Calculated properties

BaRuAsO6 (P312, no. 149) / PBEsol+SOC (remark: not the ground state) / DOS near E_F (about ±0.2 eV): 0.337 states/eV per atom / largest atomic spin magnetic moment: 1.702 μ_B / maximum absolute m_orb over all atomic sites: 0.051 μ_B